Computed values

bare hexagonal La2O3(0001), ordered monolayer of the sulfonic acid C12H26O3S (R-SO3H → RSO3* + H*, R = dodecyl, H* on a surface anion), 2.99 molecules per nm², 2 per cell by BEEF-vdW on rev-vdW-DF2 geometries (remark: this kind of calculation missed its lab check; such changes were mostly too negative; includes a rearrangement of the surface) → work function change upon coating (vacuum level shift, no band bending) -0.58 eV
bare (10-10)-oriented AlN surface, ordered monolayer of the carboxylic acid C12H22O2 (R-COOH → RCOO* + H*, R = undec-10-enyl, H* on a surface anion), coverage 4.32 molecules nm⁻², 2 per surface cell by r2SCAN+rVV10 on rev-vdW-DF2 geometries (remark: this kind of calculation missed its lab check; such changes were mostly too negative) → work function change upon coating (vacuum level shift, no band bending) -0.69 eV
vitreous La$_{2}$Hf$_{2}$O$_{7}$, reaction La-O + HF → La-F + H-O of one molecule with one La-O bond, one bond selected for low product energy, r = 2.28 Å, CN(attacked La) = 7 O, CN(leaving O) = 3 La, angles to the bond at the leaving atom 91° and 147° by r2SCAN+rVV10 (remark: this method missed its lab check on reaction energies; a learned potential made the glass; other bonds change too; the search is unsure in glasses with a metal; the molecule falls apart with no barrier) → Δ$_{r}$E relative to the infinitely separated molecule and glass, negative if exoergic -2.29 eV
amorphous 4:1:1 indium-gallium-zinc oxide, O atom (neighbours Zn at 2.05 Å (which has 4 O), In at 2.15 Å (5 O), In at 2.16 Å (6 O), In at 2.41 Å (6 O); 2.56 Å from the defect) at an O vacancy (charge +2; the missing O was bonded to 3 In and 2 Zn; nearest metals In at 2.3 Å, Zn at 2.5 Å, In at 2.5 Å, Zn at 2.5 Å and In at 2.6 Å), broadening = 1 eV, energy calibrated to expt. ZnO peak by r2SCAN with a full core hole (remark: such values missed their lab check; a learned potential made the glass; includes a lasting rearrangement of the glass) → onset energy of the oxygen K-edge NEXAFS spectrum at the 0.25 Mb level 531.46 eV, intensity-weighted mean energy of the O K-edge absorption (528–548 eV) 537.85 eV, position of the 1st of 2 absorption peaks at the O K edge 534.3 eV, O K-edge absorption peak energy (2nd of 2 peaks) 538.2 eV